DFT results

HISS run on cesium manganese bromide (CsMnBr3) (space group P6_3/mmc), (10-10)-oriented surface, 13.1 Å film (remark: not the ground state) finished: calculated energy gap = 4.9 eV
PBEsol run on Al2CuCo2 (space group I4/mmm) finished: calculated energy gap = 0.0 eV
PBEsol run on SnLiS2 (space group R-3m), (11-20)-oriented surface, 9.4 Å film finished: calculated energy gap = 0.0 eV
M06-HF run on Bi2SiO5 (space group Cmc21) finished: calculated energy gap = 10.3 eV
HSE06 run on RhZrMg2 (space group I4/mmm), (100)-oriented surface, 6.4 Å film finished: calculated energy gap = 0.0 eV
HSE06 run on RhZr3N (space group Cmcm), (110)-oriented surface, 12.5 Å film finished: calculated energy gap = 0.0 eV
TASK run on Ti2MnS6 (space group C2/m) (remark: doubtful: the gap is so narrow that the bands may be crossed or inverted) finished: calculated energy gap = 0.0 eV
HSE06+D3 run on ordered WS1.5Te0.5 (space group P2/m), two-dimensional structure, 2 layers finished: calculated energy gap = 1.8 eV